With PBEsol, we obtain for HfTi3N2 in Amm2 a D(E) averaged from about 0.2 eV below to about 0.2 eV above EF of 0.472 states/eV per atom.
Calculations on the (110) face of chalcopyrite AlCuS₂ (film thickness 9.4 Å) with r²SCAN+D3(BJ) yield an ionisation energy of 5.7 eV.